DFT results

- filled skutterudite EuFe4Sb12, neutral antisite iron on the antimony sublattice (FeSb), supercell of 34 atoms: PBEsol (remark: not the ground state; doubtful) largest shift of a host atom 0.307 Å
- wolframite-type nickel molybdate, substitutional tantalum impurity at the molybdenum site (TaMo), 1 out of 4: Hartree-Fock largest spin moment on one atom 1.871 μB
- Ba2SiO2S2(010) slab in P21/m, film thickness 15.1 Å: r²SCAN+D4 (remark: doubtful: the cell isn't fully relaxed) surface energy 0.60 J/m2
- KNaGdTaO5 in P4/nmm, substitutional chlorine impurity at the oxygen site (ClO) (6-fold site), 1 out of 20: PBEsol+SOC (remark: doubtful) net spin moment of the cell 28.78 μB, largest spin moment on one atom 6.744 μB, largest orbital moment on one atom, in size 0.018 μB
- Pt2Pd8Sn(001) slab in C2/m, film thickness 17.8 Å: PBEsol surface energy 2.23 J/m2
- Ga2S2Te in I41md: HSE06 lattice constant a 7.162 Å, lattice constant c 10.28 Å
- FeIr5(010) slab in Cm, film thickness 5.4 Å: PBEsol work function 4.96 eV
- Ba3Ga5 in P63/mmc, neutral Ba vacancy (18-fold site), 32-atom cell: r²SCAN+SOC density of states within about 0.4 eV of the Fermi level 0.393 states/eV per atom